First-principles data

Crystal  Method  Remark  Result
Ag(111)–MoSi2N4 monolayer interface  r²SCAN+rVV10  -  Wad (unrelaxed) 0.460 J/m²; interlayer distance 3.04 angstrom; WF of the contact 4.562 eV; shift of the vacuum level caused by the 2D overlayer -0.985 eV
SnO(001) with a SrV2O6(001) overlayer  r²SCAN+rVV10  -  work of separation W_sep 0.27 J/m²; minimum atom–atom distance between film and substrate 3.08 angstrom; interface dipole 0.35 eV
Cu2SnS3(010) with an AlAs(110) overlayer  r²SCAN+rVV10  -  work of separation W_sep 1.76 J/m²; minimum atom–atom distance between film and substrate 2.29 angstrom; interface dipole -0.45 eV
I4/mmm Nd2O2Te(103) on F-43m ZnTe(110)  r²SCAN+rVV10  -  work of separation W_sep 0.62 J/m²; minimum atom–atom distance between film and substrate 2.00 angstrom; interface dipole -1.31 eV
MgGeP2(001)/rhombohedral BaTiO3(11-20) junction  r²SCAN+rVV10 with HSE06 band edges  -  VBM of MgGeP2 relative to BaTiO3 2.72 eV; CBM of MgGeP2 relative to BaTiO3 1.14 eV
Mg0.7Zr0.3O1.3/4H-SiC  dielectric-dependent PBE0  a learned potential made the glass  calculated electronic band gap of the insulating layer 5.959 eV
trigonal Si3N4(10-10) with a CeO2(110) overlayer  r²SCAN+rVV10  -  work of separation W_sep 2.47 J/m²; minimum atom–atom distance between film and substrate 1.61 angstrom; interface dipole -2.23 eV
interface of β-AlGaO3 with β-Ga1.75In0.25O3 on β-Ga2O3(001)  a dielectric-dependent hybrid+SOC  this method failed a lab check: barrier for holes  VBM of β-AlGaO3 relative to β-Ga1.75In0.25O3 -0.116 eV